formula, symmetry, system, functional, remark, result
surface reaction CH3CH(ads) + O(ads) → CH3C(ads) + OH(ads) on Ir(211), -, -, r²SCAN+rVV10//rev-vdW-DF2, the same calculation in rev-vdW-DF2 missed its lab check, activation barrier from the separately adsorbed reactants 1.77 eV
clean (2 × 1) Si(001) surface, -, "band of the bend of SiH bonded to three Si (2 modes per cell) at the reacting site after the step SiH3CH3(g) → SiH2CH3* + H* (at the two atoms of one dimer (bare Si and bare Si)), 2.4 nm² cell", PBEsol, the product may have lower forms, harmonic wavenumber (intensity-weighted mean) 581 cm-1
Ti3B4, Immm, -, RPBE//rev-vdW-DF2, not checked against measurements, harmonic enthalpy of formation at 298 K -0.925 eV/atom
Al5Mo intermetallic, R-3c, "Al vacancy, the 12c Al site", RPBE + dilute-defect thermodynamics, not checked against measurements, effective formation energy at low temperature (stoichiometric crystal) 0.97 eV
the 180° domain wall on (10-10) in wurtzite Ga0.750Sc0.250N, -, "the zigzag inversion boundary IDB*, one random arrangement of 216 sites", r²SCAN on r²SCAN+rVV10 geometries, not checked against measurements; the path didn't fully converge, "mean barrier for the wall to move one step, held flat 382 mJ/m²"
"dried amorphous SiO2, with strained, exposed Si and 1.4 free OH per nm²", -, "reaction [C6H6N]* + Ru(tmm)(CO)3 → [C6H6N]Ru(tmm)(CO)2* + CO (Ru(tmm)(CO)3 = tricarbonyl(trimethylenemethane)ruthenium) at a full inhibitor layer of aniline (bound by aniline → C6H6N* + H*; 1.4 per nm²), 1.45 nm² cell, gas at 10 Pa", transition-state theory on HSE06-D3(BJ)//r²SCAN+rVV10, not checked against measurements; an unconfirmed saddle; one patch of a glass that a learned potential made; the slab has a lower form; with estimated vibrations, "log10 of the net rate per site in s⁻¹, ignoring competing reactions (150 °C) -15.1; log10 of the net rate per site in s⁻¹, ignoring competing reactions (250 °C) -12.4; log10 of the net rate per site in s⁻¹, ignoring competing reactions (350 °C) -10.6"
single In atom on free-standing monolayer 1H-MoSe2 with a V_MoSe6 vacancy complex (one Mo and its six Se neighbours missing), -, -, r²SCAN+rVV10, this method missed its lab check; the empty opening is metastable, "binding energy (at its deepest site, against the free atom, positive if bound) 5.71 eV; energy relative to bulk In (at its deepest site) -3.07 eV; energy relative to an adatom on the pristine sheet (at its deepest site) -4.50 eV"
pristine Cu(111) against a methylated amorphous SiO2 model of SiOCH bearing 2.8 Si-CH3 and 1.4 OH groups per nm², -, "initial uptake of bis(ethylcyclopentadienyl)ruthenium after the inhibitor acetylacetone (enol) (100 Pa; a layer with a one-molecule gap in each cell wherever it stays), precursor at 10 Pa", transition-state theory on r²SCAN+rVV10 (no better than guessing on published processes), "this method missed its lab check on sticking probabilities; first steps on ideal surfaces, not a film's selectivity; one patch of a glass that a learned potential made; the limits are for a further step that takes 1 s or no time; the slab may have a lower form; this approach missed its lab check on selectivity; uptake on Cu(111) may be too high; uptake on SiOCH may be too high", lower limit of log10 of the uptake rate on Cu(111) over that on SiOCH (150 °C) 6.1; upper limit of log10 of the uptake rate on Cu(111) over that on SiOCH (150 °C) 10.0
"TiO2/HfO2 superlattice (rutile phase, (100) stacking)", -, "3 and 1 cation planes in turn, stress-free, space group P2, the ideal rutile cell's axes", LDA, not checked against measurements, lattice constant a 4.611 Å; lattice constant b 4.604 Å; lattice constant c 3.005 Å; volume per formula unit 31.90 Å³; largest deviation of a cell angle from 90° 0.2 degrees
amorphous Ga-Zn oxide (Ga:Zn = 5:1), -, "Ga atom (neighbours O at 1.88, 1.92, 1.92, 1.99 and 2.00 Å; nearest metal Ga at 2.72 Å; 3.74 Å from the defect) at an O vacancy (charge +1; the missing O was bonded to 2 Ga and 1 Zn; nearest metals Ga at 1.9 Å, Ga at 2.0 Å, Zn at 2.5 Å, Ga at 3.0 Å and Ga at 3.2 Å)", HSE06 on r²SCAN geometries, a learned potential made the glass; this form is never the stable one in HSE06, net s spin on the atom (in its PAW sphere) 0.002 electrons; net p spin on the atom (in its PAW sphere) 0.001 electrons; net d spin on the atom (in its PAW sphere) 0.000 electrons
FeSi-type RuSi, P213, "interstitial Co, in the growth that favours it most, with chemical potentials relative to the elements of 0 eV for Co", r²SCAN with HSE06 band edges, an unsure finite-size correction; a lower state may be missing; not checked against measurements, formation energy with Fermi level at valence band top (charge +1) 2.80 eV; formation energy with Fermi level at valence band top (charge 0) 3.28 eV; formation energy with Fermi level at valence band top (charge -1) 3.87 eV; formation energy with Fermi level in mid gap 3.17 eV
lithium zirconium selenide (LiZrSe2), P-3m1, r2SCAN structure, r²SCAN + spin-orbit coupling + Boltzmann transport with a constant mean free path, not checked against measurements; the lattice has imaginary phonons at 295 K in one or more functionals, "transverse orbital magnetoresistance Δρ/ρ (averaged over three axes, with field times mean free path at 100 T nm) 0.34 %; transverse orbital magnetoresistance Δρ/ρ (averaged over three axes, with field times mean free path at 1000 T nm) 18 %; longitudinal orbital magnetoresistance Δρ/ρ (averaged over three axes, with field times mean free path at 100 T nm) 0.12 %; longitudinal orbital magnetoresistance Δρ/ρ (averaged over three axes, with field times mean free path at 1000 T nm) 8.7 %"
dissociation of adsorbed HCl into adsorbed Cl and H atoms on the Si-terminated (021) surface of C49-TiSi2 (lattice constants a < c < b), -, -, RPBE//rev-vdW-DF2, -, activation barrier from the adsorbed reactant 0.18 eV; energy of the transition state relative to the gas-phase reactant 0.17 eV
InGaZnO4 (amorphous), -, "O atom (bonded to 3 Ga; 3.95 Å from the defect) at an O vacancy holding one H (charge +1; as H on metal; the missing O was bonded to 1 In and 2 Zn; nearest metals Zn at 2.0 Å, In at 2.1 Å, Zn at 2.3 Å, Ga at 2.8 Å and Ga at 3.0 Å)", r²SCAN, such values missed their lab check; a learned potential made the glass, quadrupole coupling C_Q of ¹⁷O 5.26 MHz; field-gradient asymmetry η 0.28
reaction AsOF(g) → AsF(g) + O(g), -, -, r²SCAN-D4//ωB97X-D3(BJ), not checked against measurements, bond dissociation energy at 0 K 5.53 eV
SiI2CH3 adsorbed on Si-terminated TaSi2(10-12), -, -, rev-vdW-DF2, this method missed its lab check, "formation energy (against CH4(g), SiH4(g), HI(g) and H2(g)) -2.48 eV"
gaseous SnClI2, -, name: chlorodiiodotin, CCSD(T)//ωB97X-D3(BJ), "not checked against measurements; probably a little low, as the bonds to iodine come out too short", vertical electron affinity 3.21 eV; anion vertical detachment energy 4.18 eV
an isolated pair of neutral Ni and Rb atoms, -, "lowest electronic state found, spin-unrestricted", scalar-relativistic r²SCAN, -, net number of unpaired spins (0.25 Å apart) 1; net number of unpaired spins (0.3 Å apart) 1; net number of unpaired spins (0.35 Å apart) 1; net number of unpaired spins (0.4 Å apart) 3; net number of unpaired spins (0.45 Å apart) 3; net number of unpaired spins (0.5 Å apart) 1
B1 MgO, -, "P-on-O substitution, charge +2, spin 1/2, about C2 symmetry, nucleus: O with 6 Mg at 2.07 to 2.14 Å, 3.24 Å from the atom with the most spin, mean of 2 alike", HSE06, this charge is never the stable one, isotropic ¹⁷O hyperfine coupling a -4.24 MHz; axial ¹⁷O hyperfine coupling b (A∥ = a + 2b) -2.52 MHz; quadrupole coupling eQVzz/h of ¹⁷O 0.52 MHz; field-gradient asymmetry η 0.51; net spin on the atom (in its Voronoi cell) 0.014 electrons; net s spin on the atom (in its PAW sphere) 0.001 electrons
gas-phase DEA reaction RuF2(CO) + e⁻ → RuF(CO) + F⁻, -, -, B2GP-PLYP-D3(BJ)//ωB97X-D3(BJ), not checked against measurements, thermochemical threshold energy at 0 K 0.78 eV
gaseous B2H6⁺, -, "doublet, cation of: diborane", ωB97X-D3(BJ), -, zero-point energy 1.528 eV; lowest harmonic wavenumber 239 cm-1; highest harmonic wavenumber 2820 cm-1
BuSH adsorbed on bare Mo(110), -, "coverage 0.89 per nm², reacted: split into C4H9S (on Mo) and H (on Mo), 1 S-H bond opened", vdW-DF2, the same calculation in r2SCAN+rVV10 missed its lab check; other products may be lower, reactive adsorption energy from the gas (negative if exothermic) -2.62 eV
titanium nitride (TiN), Fm-3m, -, r²SCAN, not checked against measurements, bulk ballistic conductance per area at 300 K (along [011]) 1.26 ×10¹⁵ S/m²
alpha-Al2O3, -, "Al vacancy adjacent to a N-on-O substitution, in its lowest form at each charge", HSE06, the supercell may bias an open shell's anisotropy; its two charges lie on unlike sites or axes; not checked against measurements, transition level above the valence band top at a hydrostatic volume change of -1.5% (-1/-3) 3.073 eV; transition level above the valence band top at a hydrostatic volume change of +1.5% (-1/-3) 2.958 eV; transition level above the valence band top at -2% biaxial strain in the (001) plane (-1/-3) 3.005 eV; transition level above the valence band top at +2% biaxial strain in the (001) plane (-1/-3) 2.824 eV; transition level above the valence band top at -1% strain under uniaxial stress along [100] in the most favourable orientation (-1/-3) 3.035 eV; transition level above the valence band top at +1% strain under uniaxial stress along [100] in the most favourable orientation (-1/-3) 2.994 eV